Calculated properties

hexagonal Zr₅Si₃(101̄0) on a hexagonal WS₂(0001) substrate | r²SCAN+rVV10 with HSE06 band edges (remark: this method failed a lab check: a barrier's change between two metals on one substrate) | n-type barrier height: 0.55 eV | p-type barrier height: 0.95 eV